Relaxed structures from a DFT study of interstitial H in amorphous In-Hf oxide (In:Hf = 5:1)

They can include metastable forms and reference structures, such as a clean host or a free molecule. Learned potentials proposed many of the starting structures, and made any amorphous part.

A periodic cell (HHf10In50O95, charge -1), relaxed in HSE06:
156
Lattice="12.7366 0 0 0 12.7366 0 0 0 12.7366" pbc="T T T"
O 6.658 9.027 0.004
In 8.933 0.362 0.114
O 6.059 4.203 0.146
O 4.809 11.148 0.088
O 1.772 1.875 0.367
In 4.681 8.453 0.402
O 0.526 11.508 0.47
In 9.981 3.958 0.638
In 7.132 5.942 0.639
In 3.392 5.028 0.892
O 11.305 6.061 0.919
O 4.984 6.503 0.928
O 8.859 7.142 0.875
In 8.468 9.179 0.89
O 2.894 9.349 0.855
O 10.141 11.714 1.018
In 6.789 2.68 1.248
O 5.16 1.151 1.333
O 1.247 4.608 1.36
In 1.34 8.016 1.446
Hf 6.069 12.113 1.428
In 0.22 2.729 1.573
O 8.299 4.365 1.747
O 7.674 0.752 1.901
In 3.15 1.448 1.972
O 2.826 12.026 1.953
O 10.967 2.798 2.118
O 7.637 10.703 2.157
O 3.602 3.513 2.349
O 10.085 9.105 2.313
O 2.817 6.634 2.476
In 0.685 11.788 2.534
O 0.929 1.106 2.727
In 10.669 7.109 2.704
O 5.044 8.922 2.653
O 6.909 6.241 2.906
In 3.427 10.244 2.915
Hf 9.62 11.021 2.9
O 1.341 9.727 2.964
O 0.115 7.217 3.056
In 4.965 6.891 3.214
O 5.344 11.557 3.296
O 6.6 3.122 3.372
In 1.353 5.406 3.397
O 11.652 10.988 3.517
O 0.404 3.522 3.735
Hf 8.019 4.801 3.822
In 8 1.371 3.898
O 10.003 5.51 3.851
O 9.577 12.712 4.03
In 4.672 3.298 4.126
In 6.486 9.907 4.099
O 3.489 1.458 4.202
In 11.067 3.27 4.178
In 12.675 9.121 4.338
O 9.039 3.027 4.404
O 4.512 5.385 4.518
O 8.505 10.123 4.483
In 1.243 1.692 4.712
O 10.961 8.102 4.788
O 3.341 10.573 4.986
O 0.816 12.301 4.972
In 4.634 12.48 5.144
O 6.521 0.79 5.223
O 5.777 8.147 5.162
In 11.361 12.418 5.158
O 1.906 5.062 5.349
O 11.861 1.63 5.494
O 8.745 7.264 5.606
O 7.305 4.973 5.727
Hf 9.498 9.148 5.896
O 11.248 4.29 6.032
In 10.552 6.27 6.01
O 5.765 10.846 6.129
O 4.613 3.464 6.29
Hf 3.674 5.535 6.343
O 0.549 9.534 6.293
O 10.718 10.812 6.271
O 3.082 7.454 6.384
In 4.311 9.181 6.357
In 6.957 6.965 6.539
In 1.898 11.364 6.475
O 1.486 2.325 6.729
O 3.386 0.124 6.8
In 0.6 4.49 6.889
O 12.61 6.535 6.968
In 7.221 0.892 7.133
O 7.995 9.273 7.255
In 3.492 2.132 7.447
O 8.159 2.691 7.353
In 6.457 3.95 7.383
O 5.393 5.878 7.506
In 1.451 8.023 7.556
O 10.444 8.231 7.591
In 10.115 3.318 7.662
O 2.764 9.921 7.717
In 12.663 1.351 7.786
O 2.571 4.679 7.856
In 11.869 10.122 7.89
O 10.634 1.09 8.065
O 5.538 1.586 8.111
In 6.549 10.586 8.09
O 0.459 11.973 8.106
O 9.958 5.477 8.173
O 12.178 3.404 8.334
O 5.25 8.833 8.301
O 7.904 12.171 8.299
O 7.633 6.999 8.654
In 11.597 6.752 8.885
Hf 8.921 8.742 9.026
O 10.135 10.342 9.034
H 0.662 5.875 9.118
O 12.732 8.643 9.083
In 9.903 12.321 9.289
O 7.073 4.097 9.525
O 2.458 7.686 9.495
O 3.396 2.242 9.552
In 3.578 9.602 9.57
In 5.732 7.156 9.699
In 2.418 5.516 9.777
O 5.144 11.377 9.769
In 4.789 0.693 9.923
O 9.745 3.443 9.856
Hf 8.622 5.507 9.951
O 7.481 9.794 9.964
O 0.488 1.511 10.056
O 4.417 5.633 10.198
O 9.779 7.31 10.162
In 0.864 12.125 10.262
In 11.828 3.124 10.366
In 8.059 2.346 10.53
O 11.666 11.713 10.726
O 9.111 0.605 10.806
O 1.107 4.085 10.808
O 1.942 10.27 10.818
O 6.052 1.923 11.004
In 5.346 3.961 10.975
O 12.088 6.611 10.998
In 0.971 8.258 10.989
O 4.842 8.799 11.021
O 2.743 0.164 11.116
Hf 2.171 2.335 11.208
O 7.098 6.317 11.155
Hf 6.245 10.468 11.388
O 9.536 5.33 11.744
O 3.47 3.727 11.949
O 9.911 9.23 12.106
Hf 10.423 7.216 12.159
O 11.808 3.46 12.388
In 0.261 5.337 12.427
O 1.855 6.789 12.385
O 7.251 11.862 12.428
In 11.518 10.587 12.476
O 8.554 2.427 12.628
O 12.519 8.673 12.722
In 2.626 11.322 12.653

A periodic cell (HHf10In50O95, charge -1), relaxed in r2SCAN:
156
Lattice="12.7366 0 0 0 12.7366 0 0 0 12.7366" pbc="T T T"
O 8.762 2.368 0.048
O 6.61 9.012 0.031
O 4.769 11.232 0.04
In 8.944 0.328 0.145
O 1.802 1.891 0.349
In 4.639 8.318 0.371
O 0.508 11.476 0.441
In 7.203 5.931 0.482
In 10.012 4.008 0.658
O 5.099 6.379 0.815
O 8.926 7.142 0.841
O 2.882 9.317 0.808
O 11.341 6.048 0.883
In 8.442 9.168 0.9
In 3.524 4.85 1.035
O 10.149 11.678 1.041
In 6.737 2.808 1.204
O 1.281 4.617 1.31
O 5.071 1.191 1.373
H 5.231 3.96 1.37
In 1.353 7.952 1.435
Hf 6.027 12.172 1.428
In 0.233 2.746 1.569
O 8.258 4.412 1.731
O 7.587 0.796 1.89
In 3.084 1.412 2.046
O 2.783 11.999 1.951
O 10.986 2.85 2.129
O 7.62 10.702 2.176
O 10.076 9.09 2.335
O 2.913 6.589 2.424
In 0.656 11.762 2.53
O 5.032 8.89 2.589
O 0.906 1.094 2.721
O 3.174 3.503 2.707
In 10.698 7.093 2.692
O 6.957 6.318 2.905
O 1.331 9.691 2.922
In 3.424 10.213 2.886
Hf 9.618 11.016 2.919
O 0.16 7.163 3.052
In 5.011 6.882 3.247
O 5.302 11.544 3.263
O 6.588 3.155 3.447
In 1.506 5.277 3.386
O 11.643 10.958 3.536
O 0.395 3.499 3.76
Hf 7.986 4.834 3.809
O 9.998 5.499 3.838
In 7.969 1.405 3.888
O 9.591 0.019 3.984
In 6.495 9.906 4.028
In 4.65 3.275 4.194
In 11.059 3.321 4.182
O 3.489 1.387 4.29
In 12.693 9.07 4.322
O 9.038 3.055 4.392
O 8.501 10.182 4.508
O 4.512 5.385 4.569
In 1.251 1.71 4.728
O 10.983 8.056 4.824
O 3.294 10.567 4.965
O 0.796 12.316 4.955
O 5.755 8.166 5.106
O 6.49 0.791 5.218
In 4.618 12.45 5.164
In 11.347 12.447 5.15
O 1.908 5.04 5.393
O 8.696 7.326 5.517
O 11.869 1.657 5.567
O 7.314 5.056 5.723
Hf 9.49 9.173 5.891
O 11.264 4.337 6.041
In 10.431 6.248 6
O 5.749 10.835 6.104
O 3.053 7.486 6.299
In 4.289 9.193 6.32
O 0.518 9.527 6.287
O 10.692 10.845 6.273
O 4.582 3.489 6.383
Hf 3.643 5.571 6.399
In 6.934 7.046 6.525
In 1.852 11.342 6.465
O 1.516 2.351 6.78
O 3.349 0.048 6.86
In 0.598 4.456 6.914
In 7.219 0.897 7.136
O 8.132 2.711 7.216
O 12.716 6.476 7.242
O 7.981 9.296 7.247
In 6.477 4.028 7.349
In 3.521 2.048 7.479
O 5.364 5.964 7.513
In 1.455 8.028 7.558
O 10.415 8.241 7.569
In 10.063 3.312 7.667
O 2.725 9.89 7.725
In 12.626 1.367 7.769
In 11.843 10.166 7.891
O 2.462 4.919 7.976
O 10.595 1.126 8.107
O 5.488 1.427 8.129
O 9.887 5.479 8.128
In 6.51 10.611 8.082
O 0.427 11.991 8.103
O 5.231 8.835 8.264
O 7.912 12.146 8.27
O 12.133 3.428 8.356
O 7.666 7.026 8.593
In 11.479 6.839 8.869
Hf 8.878 8.784 9.048
O 10.109 10.361 9.049
O 12.705 8.7 9.092
In 9.832 12.356 9.329
O 7.044 4.152 9.413
O 2.38 7.605 9.495
O 3.479 2.379 9.601
In 3.571 9.614 9.566
In 5.776 7.208 9.656
O 5.1 11.308 9.766
O 9.681 3.459 9.866
Hf 8.591 5.525 9.941
In 4.744 0.622 9.964
In 2.554 5.544 9.97
O 7.425 9.799 9.965
O 0.49 1.547 10.059
O 9.801 7.346 10.143
O 4.543 5.676 10.268
In 0.825 12.145 10.257
In 11.751 3.116 10.37
O 1.124 4.165 10.711
O 11.612 11.775 10.739
O 8.993 0.636 10.826
In 8.016 2.487 10.782
In 5.294 3.844 10.838
O 1.913 10.286 10.801
O 12.166 6.553 10.855
O 6.014 1.82 11.038
In 0.935 8.298 10.978
O 4.802 8.778 11.015
O 2.737 0.199 11.054
O 7.223 6.552 11.095
Hf 2.152 2.362 11.188
Hf 6.215 10.455 11.432
O 9.607 5.358 11.71
O 3.48 3.769 11.942
Hf 10.47 7.251 12.134
O 9.85 9.251 12.069
O 6.863 4.056 12.177
O 1.856 6.838 12.308
O 11.863 3.455 12.381
In 0.294 5.34 12.389
In 11.476 10.579 12.456
O 7.252 11.819 12.469
In 2.616 11.318 12.636
O 12.399 8.599 12.69

A periodic cell (HHf10In50O95, charge -1), relaxed in HSE06:
156
Lattice="12.7366 0 0 0 12.7366 0 0 0 12.7366" pbc="T T T"
O 6.595 9.036 0.038
O 4.76 11.233 0.048
In 8.929 0.31 0.141
O 8.781 2.348 0.053
O 1.808 1.911 0.358
In 4.647 8.322 0.383
In 7.192 5.913 0.481
O 0.512 11.462 0.458
In 10.015 4.003 0.644
O 5.092 6.376 0.779
O 8.884 7.141 0.805
O 2.896 9.311 0.829
O 11.331 6.072 0.887
In 8.432 9.157 0.892
In 3.527 4.844 1.028
O 10.14 11.674 1.036
In 6.746 2.801 1.22
O 1.278 4.625 1.309
O 5.068 1.181 1.374
H 5.258 3.967 1.381
In 1.357 7.959 1.439
Hf 6.022 12.167 1.434
In 0.255 2.755 1.577
O 8.265 4.402 1.72
O 7.579 0.801 1.894
In 3.089 1.404 2.044
O 2.787 11.988 1.958
O 11.022 2.901 2.124
O 7.627 10.692 2.172
O 10.059 9.059 2.336
O 2.926 6.568 2.422
In 0.666 11.755 2.528
O 5.026 8.876 2.614
O 0.913 1.086 2.719
O 3.192 3.499 2.685
In 10.726 7.091 2.708
O 6.928 6.276 2.898
O 1.336 9.688 2.938
In 3.425 10.207 2.898
Hf 9.618 10.99 2.911
O 0.172 7.172 3.049
In 5.007 6.872 3.255
O 5.31 11.528 3.276
In 1.52 5.268 3.38
O 6.588 3.138 3.461
O 11.65 10.946 3.522
O 0.413 3.489 3.773
Hf 7.987 4.81 3.794
O 9.985 5.517 3.842
In 7.977 1.383 3.891
In 6.494 9.903 4.047
O 9.591 12.731 3.974
In 4.648 3.276 4.183
In 11.073 3.308 4.186
O 3.5 1.391 4.276
O 9.053 3.036 4.349
In 12.699 9.073 4.332
O 8.501 10.158 4.503
O 4.499 5.376 4.564
In 1.251 1.687 4.725
O 11 8.049 4.842
O 3.303 10.551 4.972
O 0.793 12.304 4.956
O 5.762 8.171 5.124
In 11.351 12.432 5.126
O 6.517 0.756 5.221
In 4.625 12.446 5.164
O 1.889 5.077 5.39
O 11.864 1.635 5.551
O 8.707 7.339 5.552
O 7.339 5.063 5.714
Hf 9.504 9.179 5.904
O 11.254 4.337 6.039
In 10.41 6.233 5.994
O 5.735 10.831 6.123
O 3.062 7.485 6.339
In 4.291 9.189 6.337
O 0.525 9.527 6.292
O 10.716 10.847 6.27
O 4.593 3.479 6.379
Hf 3.641 5.566 6.394
In 6.941 7.044 6.523
In 1.856 11.334 6.46
O 3.324 0.061 6.809
O 1.502 2.348 6.764
In 0.592 4.462 6.905
In 7.202 0.915 7.143
O 8.13 2.718 7.211
In 6.49 4.051 7.333
O 12.732 6.469 7.288
O 7.997 9.327 7.256
In 3.51 2.043 7.459
O 5.376 5.958 7.479
In 1.45 8.034 7.568
O 10.416 8.261 7.586
In 10.057 3.317 7.689
O 2.726 9.893 7.735
In 12.622 1.371 7.764
In 11.85 10.183 7.902
O 2.466 4.889 7.956
O 10.602 1.139 8.124
O 5.452 1.379 8.105
O 9.89 5.484 8.13
In 6.512 10.619 8.087
O 0.434 12.004 8.108
O 12.133 3.428 8.35
O 5.227 8.846 8.284
O 7.901 12.163 8.259
O 7.655 7.05 8.596
In 11.47 6.858 8.873
Hf 8.88 8.807 9.049
O 10.113 10.39 9.045
O 12.705 8.714 9.09
In 9.815 12.373 9.322
O 7.054 4.16 9.397
O 2.358 7.595 9.507
O 3.434 2.328 9.574
In 3.564 9.616 9.574
In 5.776 7.223 9.668
O 5.087 11.322 9.774
O 9.686 3.452 9.872
In 2.557 5.537 9.925
Hf 8.586 5.537 9.94
In 4.735 0.633 9.954
O 7.421 9.816 9.969
O 0.483 1.562 10.074
O 9.786 7.357 10.144
O 4.541 5.666 10.215
In 0.827 12.158 10.263
In 11.762 3.126 10.364
O 1.152 4.188 10.719
O 11.629 11.774 10.748
O 8.975 0.627 10.828
In 8.026 2.489 10.798
In 5.323 3.876 10.85
O 1.917 10.283 10.807
O 12.151 6.562 10.855
O 6.013 1.852 10.978
In 0.921 8.301 10.981
O 4.795 8.783 11.02
O 2.714 0.192 11.076
O 7.2 6.531 11.089
Hf 2.156 2.367 11.189
Hf 6.195 10.466 11.43
O 9.605 5.359 11.704
O 3.511 3.761 11.937
Hf 10.458 7.256 12.139
O 9.847 9.258 12.083
O 6.882 4.035 12.184
O 1.816 6.866 12.338
O 11.867 3.484 12.362
In 0.288 5.356 12.391
In 11.478 10.585 12.455
O 7.228 11.835 12.471
In 2.61 11.306 12.645
O 12.395 8.623 12.678

A periodic cell (HHf10In50O95, charge -1), relaxed in r2SCAN:
156
Lattice="12.7366 0 0 0 12.7366 0 0 0 12.7366" pbc="T T T"
O 4.842 11.151 0.149
In 9.017 0.443 0.169
O 1.909 2.065 0.336
O 5.882 4.219 0.309
In 4.715 8.551 0.433
O 0.46 11.431 0.525
In 9.969 3.948 0.601
In 7.12 5.964 0.743
In 3.397 5.071 0.878
O 11.317 5.987 0.866
O 4.991 6.583 0.931
O 8.917 7.13 0.876
In 8.477 9.183 0.857
O 2.862 9.357 0.855
O 10.132 11.68 1.031
O 5.185 1.163 1.349
In 6.815 2.72 1.319
O 1.241 4.644 1.339
In 1.31 7.989 1.428
In 0.221 2.737 1.511
Hf 6.126 12.11 1.456
O 8.289 4.369 1.753
O 7.71 0.764 1.928
In 3.127 1.448 1.983
O 2.797 12.03 1.958
O 10.932 2.741 2.077
O 7.631 10.706 2.138
O 3.577 3.539 2.334
O 10.086 9.1 2.305
O 2.799 6.666 2.465
O 5.056 8.958 2.642
In 0.648 11.773 2.579
O 0.922 1.11 2.663
In 10.635 7.075 2.653
O 6.903 6.265 2.933
In 3.393 10.24 2.902
Hf 9.622 11.013 2.913
O 0.067 7.195 3.041
O 1.31 9.695 2.958
In 4.936 6.928 3.245
O 5.344 11.579 3.286
O 6.584 3.136 3.426
In 1.351 5.399 3.384
O 11.618 10.951 3.564
O 0.395 3.51 3.679
O 9.99 5.486 3.836
In 8.015 1.376 3.925
Hf 7.997 4.808 3.867
O 9.585 12.71 4.043
In 4.62 3.35 4.126
In 11.066 3.28 4.132
In 6.47 9.905 4.107
O 3.477 1.455 4.193
In 12.629 9.075 4.319
O 9.045 3.044 4.407
O 4.445 5.426 4.524
O 8.49 10.124 4.477
In 1.223 1.703 4.674
O 10.921 8.045 4.815
O 0.799 12.297 4.915
O 3.326 10.55 4.967
O 5.75 8.132 5.144
In 4.656 12.475 5.123
O 6.576 0.721 5.24
In 11.335 12.417 5.211
O 1.843 5.061 5.355
O 11.858 1.647 5.474
O 8.661 7.241 5.565
O 7.275 4.924 5.735
Hf 9.443 9.123 5.896
O 11.273 4.311 5.997
In 10.473 6.237 5.996
O 5.764 10.831 6.11
O 4.435 3.49 6.255
O 3.043 7.481 6.312
In 4.291 9.176 6.348
O 0.5 9.498 6.275
O 10.665 10.78 6.277
Hf 3.604 5.546 6.388
In 1.861 11.313 6.423
In 6.9 6.921 6.556
O 1.486 2.324 6.708
O 3.389 0.026 6.759
In 0.59 4.427 6.906
In 7.396 0.872 7.114
O 12.65 6.449 7.2
O 8.198 2.726 7.269
O 7.938 9.258 7.262
In 3.503 1.999 7.374
In 6.369 3.871 7.376
O 5.349 5.816 7.419
In 1.418 7.982 7.539
In 10.123 3.296 7.622
O 10.375 8.184 7.569
O 2.7 9.878 7.718
In 12.678 1.331 7.785
O 5.661 1.762 7.894
In 11.838 10.14 7.9
O 10.627 1.005 7.993
O 2.42 4.921 7.975
O 0.443 11.939 8.039
O 9.891 5.45 8.137
In 6.509 10.633 8.1
O 12.129 3.376 8.332
O 5.2 8.891 8.311
O 7.945 12.165 8.391
O 7.624 6.958 8.674
In 11.458 6.799 8.875
Hf 8.878 8.732 9.034
O 10.052 10.321 9.013
O 12.659 8.647 9.076
O 3.474 2.115 9.406
In 9.97 12.31 9.371
O 6.985 4.099 9.53
O 2.305 7.565 9.492
In 3.481 9.515 9.563
O 9.681 3.414 9.824
O 5.284 11.571 9.761
In 5.382 1.015 9.899
Hf 8.631 5.394 9.93
In 5.922 7.459 9.852
O 0.545 1.48 9.976
In 2.582 5.484 10.001
O 7.351 9.631 9.985
O 4.565 5.976 10.09
O 9.725 7.276 10.172
In 0.866 12.088 10.211
In 8.047 2.121 10.432
In 11.798 2.981 10.371
O 11.709 11.512 10.628
O 1.066 4.048 10.682
O 1.905 10.185 10.831
O 12.134 6.53 10.858
O 9.663 0.777 10.964
In 0.896 8.25 10.981
Hf 2.385 2.276 11.126
In 5.488 4.43 11.055
O 4.788 8.946 11.052
O 2.502 0.102 11.225
O 7.078 6.183 11.262
Hf 6.211 10.615 11.37
O 4.54 1.902 11.636
O 3.381 4.212 11.649
O 9.591 5.299 11.704
O 9.879 9.21 12.039
Hf 10.463 7.196 12.138
In 0.287 5.256 12.339
O 1.828 6.796 12.347
O 11.81 3.393 12.382
O 7.285 11.984 12.377
H 4.799 1.569 12.526
In 11.485 10.547 12.473
O 8.417 2.459 12.584
O 12.389 8.555 12.714
O 6.688 9.064 12.666
In 2.566 11.31 12.663

A periodic cell (HHf10In50O95, charge -1), relaxed in HSE06:
156
Lattice="12.7366 0 0 0 12.7366 0 0 0 12.7366" pbc="T T T"
In 8.996 0.401 0.169
O 5.987 4.196 0.23
O 4.823 11.165 0.155
O 1.915 2.084 0.35
In 4.719 8.536 0.44
O 0.459 11.388 0.549
In 9.979 3.945 0.594
In 7.132 5.947 0.746
In 8.458 9.178 0.847
In 3.367 5.064 0.864
O 11.302 5.998 0.866
O 4.984 6.557 0.911
O 8.89 7.135 0.867
O 2.875 9.341 0.871
O 10.131 11.673 1.038
In 6.824 2.704 1.309
O 1.231 4.65 1.343
O 5.191 1.153 1.365
In 1.308 7.993 1.429
In 0.242 2.744 1.522
Hf 6.12 12.096 1.467
O 8.305 4.363 1.746
O 7.701 0.755 1.934
In 3.134 1.438 1.978
O 2.796 12.012 1.963
O 10.975 2.797 2.081
O 7.64 10.702 2.13
O 3.618 3.53 2.291
O 10.066 9.078 2.307
O 2.79 6.648 2.453
In 0.659 11.765 2.58
O 0.924 1.101 2.663
In 10.637 7.073 2.655
O 5.042 8.932 2.667
O 6.881 6.232 2.923
In 3.391 10.229 2.916
Hf 9.612 10.988 2.912
O 0.062 7.199 3.033
O 1.314 9.684 2.97
In 4.928 6.902 3.227
O 5.348 11.551 3.304
O 6.58 3.119 3.41
In 1.338 5.41 3.384
O 11.625 10.944 3.548
O 0.419 3.508 3.698
Hf 7.999 4.776 3.842
O 9.97 5.51 3.844
In 8.019 1.354 3.92
O 9.58 12.684 4.041
In 4.618 3.345 4.101
In 11.083 3.263 4.143
In 6.453 9.888 4.141
O 3.479 1.455 4.168
In 12.619 9.079 4.316
O 9.057 3.022 4.355
O 4.422 5.416 4.506
O 8.472 10.095 4.469
In 1.229 1.683 4.671
O 10.926 8.043 4.829
O 0.804 12.285 4.924
O 3.33 10.535 4.979
In 4.666 12.471 5.121
O 6.591 0.71 5.244
O 5.75 8.129 5.177
In 11.344 12.405 5.181
O 11.86 1.627 5.443
O 1.813 5.117 5.36
O 8.665 7.254 5.615
O 7.281 4.917 5.713
Hf 9.44 9.131 5.907
O 11.259 4.311 5.998
In 10.46 6.231 5.987
O 5.75 10.83 6.126
O 4.416 3.474 6.225
O 0.503 9.49 6.264
O 10.681 10.784 6.261
Hf 3.602 5.528 6.378
O 3.06 7.472 6.362
In 4.29 9.174 6.371
In 1.872 11.308 6.427
In 6.895 6.894 6.549
O 3.385 0.045 6.727
O 1.482 2.315 6.7
In 0.588 4.433 6.898
In 7.396 0.901 7.115
O 8.221 2.739 7.246
O 12.644 6.442 7.22
O 7.959 9.322 7.281
In 3.506 2.002 7.379
In 6.383 3.869 7.356
O 5.356 5.779 7.395
In 1.398 7.97 7.521
O 10.374 8.205 7.578
In 10.132 3.302 7.652
O 2.685 9.868 7.727
In 12.695 1.333 7.795
O 5.676 1.809 7.883
In 11.842 10.136 7.878
O 10.658 1.03 8.016
O 2.429 4.891 7.968
O 0.442 11.933 8.043
O 9.898 5.458 8.143
In 6.506 10.667 8.11
O 12.145 3.388 8.324
O 5.186 8.934 8.338
O 7.968 12.181 8.343
O 7.622 6.996 8.659
In 11.448 6.821 8.873
Hf 8.882 8.769 9.036
O 10.081 10.342 9.016
O 12.655 8.654 9.064
O 3.494 2.105 9.406
In 9.969 12.325 9.352
O 6.999 4.157 9.506
O 2.25 7.528 9.491
In 3.418 9.408 9.567
O 9.706 3.418 9.836
O 5.383 11.675 9.762
In 5.447 1.098 9.917
Hf 8.636 5.423 9.914
In 5.961 7.537 9.87
O 0.553 1.485 9.961
In 2.61 5.46 9.979
O 7.331 9.626 10
O 4.561 6.078 10.08
O 9.719 7.297 10.168
In 0.838 12.073 10.21
In 11.859 3.023 10.36
In 8.07 2.159 10.48
O 1.102 4.063 10.704
O 11.691 11.55 10.671
O 1.884 10.155 10.833
O 12.111 6.524 10.855
O 9.57 0.717 10.955
In 5.529 4.56 11.026
In 0.858 8.234 10.983
Hf 2.411 2.235 11.136
O 4.762 8.989 11.061
O 2.427 0.076 11.256
O 7.078 6.237 11.251
Hf 6.168 10.646 11.366
O 3.448 4.219 11.627
O 4.474 1.78 11.664
O 9.566 5.306 11.705
Hf 10.442 7.196 12.141
O 9.872 9.212 12.055
In 0.277 5.268 12.345
O 11.816 3.412 12.366
O 1.794 6.804 12.363
O 7.257 11.984 12.395
In 11.478 10.544 12.482
H 4.761 1.485 12.552
O 8.469 2.43 12.62
O 12.379 8.557 12.71
O 6.663 9.086 12.676
In 2.548 11.279 12.671
